crystal, symmetry, experimental value, method, formation energy [eV/atom]
Cs3Sn2Cl7, Fmm2, -, r2SCAN+rVV10, -1.80
inverse spinel FeGa2O4, Imma, -, r2SCAN+rVV10, -1.90
K3CdTl12, Fm-3, -, r2SCAN+rVV10, -0.03
LiLuF4, P4/nbm, -, r2SCAN meta-GGA, -3.99
K2PoO3, P63, -, r2SCAN meta-GGA, -1.44
HBO2, Cc, "HBO2 (phase not stated): formation enthalpy = -794.25 kJ/mol, or -2.058 eV/atom (298.15 K)", PBE0, -1.90
Zn2SiO4, I-42d, "Zn2SiO4 (phenakite type, R-3): formation enthalpy = -1636.8 kJ/mol", DFT (PBE), -2.01
YOsIr, Imma, -, r2SCAN meta-GGA, -0.59
Ca3EuN2H2, Pm, -, r2SCAN meta-GGA, -0.94
TlPtO3, C2/m, -, rev-vdW-DF2, -0.65
BaLaCu4O8, Pmmm, -, r2SCAN meta-GGA, -1.62
ScCrP, P4/nmm, -, r2SCAN meta-GGA, -1.01